| Formula | Space group | System | Theory | Remark | Result |
|---|---|---|---|---|---|
| Tl2SrTe2 | P4/nmm | - | HSE06 | - | least vertical distance from the electrons' band to the next, near its edge, in HSE06, up to 5 eV 1.13 eV; mean mass of the heavier carrier in HSE06 0.31 mₑ |
| LiPd2Ag2 | P63/mmc | - | PBEsol | - | density 9.66 g/cm³; energy above competing phases 40 meV/atom; states at Fermi level 0.40 per eV per atom |
| GaMnY | P-62m | - | r2SCAN | - | formation energy -0.52 eV/atom |
| HfO6Si2 | C2/c | - | Boltzmann equation in r²SCAN | - | share of the lattice thermal conductivity that is tunnelling between modes in r2SCAN at 300 K 3.00 %; ratio of the best direction's lattice thermal conductivity to the worst's at 300 K by the Boltzmann equation in r2SCAN 1.60; lattice thermal conductivity in its worst direction at 300 K by the Boltzmann equation in r2SCAN 8.45 W/(m K); mean width of the phonons, as a share of their frequency, in r2SCAN at 300 K 1.1 %; mean lattice thermal conductivity at 300 K by the Boltzmann equation in r2SCAN 10.44 W/(m K) |
| Ag3NaSe6Ti2 | P31m | - | HSE06 | - | calculated least direct gap 1.28 eV |
| barium ditelluride | I4/mmm | temperature: 600, bands: hse06, doping: 20 | Boltzmann transport at a constant relaxation time (r²SCAN's bands fitted to HSE06's, with spin-orbit coupling) | - | Seebeck coefficient with 10²⁰ electrons per cm³ at 600 K from the bands alone -346 μV/K; conductivity mass with 10²⁰ electrons per cm³ at 600 K 0.66 mₑ; complexity factor with 10²⁰ electrons per cm³ at 600 K 11.6; peak power factor with electrons at 600 K for 10 fs 132.6 μW/(cm K²); peak power factor with electrons at 600 K for 10 fs along the best axis 381.2 μW/(cm K²); ratio of the best axis's peak power factor with electrons at 600 K to the worst axis's at that doping 26.3 |
| ordered Cd0.5Zn0.5Sb2 | P2_12_12_1 | - | phonons at Γ and the response to a field (r²SCAN+rVV10) | - | static permittivity, as AMSET was given it 13.7; polar phonon's effective energy 15 meV |
| AcBiInSb | P2_1/m | spin-orbit: if heavy | Ziman's formula (on r²SCAN's electron-phonon coupling, with PBEsol's spin-orbit correction) | - | rise of the phonon-limited resistivity with temperature at 300 K in r2SCAN, with any correction for spin-orbit coupling 0.340 % per K |
| Au2SiO3 | Cmcm | temperature: 300 | Boltzmann equation in r²SCAN | relaxed again to an a axis 8% shorter than its try's | mean lattice thermal conductivity at 300 K by the Boltzmann equation in r2SCAN 5.15 W/(m K); lattice thermal conductivity in r2SCAN at 300 K in the worst direction 1.89 W/(m K); ratio of the lattice thermal conductivity in r2SCAN at 300 K in the best direction to that in the worst 5.4; mean width of the phonons, as a share of their frequency, in r2SCAN at 300 K 2.5 %; share of the lattice thermal conductivity that is tunnelling between modes at 300 K by the Boltzmann equation in r2SCAN 3.65 % |
| vanadium difluoride | Pmn2_1 | - | r²SCAN+U | the magnetic order is undecided | largest atomic moment 2.28 μB; magnetisation 0.00 T; lead of parallel spins over the best other order -5 meV per magnetic atom |
| Er5Hg2Te2 | Cmce | - | r²SCAN, from the optical spectrum | - | plasma energy of the free electrons 1.30 eV |
| Cr2GeNiO6 | R3 | - | r²SCAN+U | - | density 5.73 g/cm³; energy above competing phases 32 meV/atom |